- PdZnIn4 (P4/mmm), (1 0 1)-oriented surface, d_slab = 3.7 Å: hybrid DFT (HSE06) (remark: doubtful: it includes the strain energy of another functional's geometry) surface energy γ 0.62 J/m2
- HfTiBi (Pnma), (1 0 0)-oriented surface, d_slab = 10.9 Å: r2SCAN+SOC (remark: doubtful: it includes the strain energy of another functional's geometry) surface energy γ 1.72 J/m2
- Sr2PtZn (Amm2), (0 1 0)-oriented surface, d_slab = 6.7 Å: DFT-PBEsol surface energy γ 0.72 J/m2
- MgYScAl (F-43m), (1 1 0)-oriented surface, d_slab = 5.0 Å: DFT (LDA) (remark: doubtful: it includes the strain energy of another functional's geometry) surface energy γ 1.40 J/m2
- FePt2Au (R-3m), (11-20)-oriented surface, d_slab = 8.3 Å: EAM (force field) surface energy γ 2.03 J/m2
- MgBi2O4 (C2/m), (010) surface, 8.4 Å film: PBEsol+D3(BJ) (remark: doubtful: it includes the strain energy of another functional's geometry) surface energy γ 1.45 J/m2
- CoPt5 (P-62m), (10-10) surface, 12.3 Å film: HISS (remark: doubtful: it includes the strain energy of another functional's geometry) surface energy γ 1.34 J/m2
- TaMo (C2/m), (100) surface, 4.0 Å film: r2SCAN+SOC (remark: doubtful: it includes the strain energy of another functional's geometry) surface energy γ 3.12 J/m2